Calculated properties

Within r²SCAN, a neutral Sn vacancy in stannite-type Cu₂CoSnS₄ (32-atom supercell) (remark: doubtful: the moment doesn't fit the electron count, so bands are partly filled on this k-mesh) is found to have a computed occupied-unoccupied gap of 0.000 eV.
A neutral S-on-Se antisite defect in hexagonal NbSSe in P6̄m2 (24-atom cell, chemical potentials of the pure elements) was studied in rev-vdW-DF2 (remark: doubtful: it includes the strain energy of another functional's geometry), where its E_form equals -0.72 eV.
Within PBE, S on the Cl site in rock-salt AgCl (1 out of 16) is found to have a computed largest eigenvalue gap in the neighborhood of the Fermi level of 0.835 eV and a computed occupied-unoccupied gap of 0.000 eV. Experiment gives undoped AgCl (Fm-3m) a band gap of 3.2 eV (indirect).
Within PET-MAD-S 1.6+D3(BJ) (machine-learned potential), an ultrathin sheet of triclinic Re₃Se₄Cl in P1̄ (1 ML) is found to have a cleaving energy of 0.36 J m⁻².
monoclinic Al₈C₃Ge₃ in Cm was studied in PET-MAD-S 1.6 (machine-learned potential), where its volume per atom equals 16.1 Å^3/atom.
Within TPSS, an ultrathin sheet of BiSb₃Se₂Te₄ (remark: doubtful) is found to have a hole effective mass m_h* harmonically averaged over directions of 1.011 m_0.
Ti3VWSi3 in P6322 was studied in r²SCAN, where its E_f equals -0.71 eV/atom.
Within WC, C14 ScOs₂ (remark: doubtful: it includes the strain energy of another functional's geometry) is found to have an E_f of -0.37 eV/atom.
Within PBEsol, the rhombohedral CaInAlO₄ (112̄0) surface in R3m (6.8 Å slab) is found to have a computed smallest direct gap of 2.141 eV.
Within PW91, MgZn4O5 in I-4m2 is found to have a computed largest eigenvalue gap in the neighborhood of the Fermi level of 1.153 eV and a computed occupied-unoccupied gap of 1.153 eV. In experiments on Zn0.8Mg0.2O (alloy, wurtzite, P63mc), the optical gap is 3.75 eV (film, 300 K, nominal composition, Mg fraction 0.1725 by EDX, Tauc plot of absorption).
Within PBEsol, B on the Ge site (site 3 of 6) in trigonal Ge₆SiC in P3m1 (1 out of 24) is found to have a substitution energy E_sub of 0.20 eV.
Within PBEsol, the orthorhombic AgCuPdSn (100) surface in Pmn2₁ (6.8 Å slab) is found to have a mean nearest-neighbour (NN) spacing of 2.725 angstrom, a slab thickness between the outermost nuclei of 4.792 angstrom and a shortest interatomic distance of 2.675 angstrom.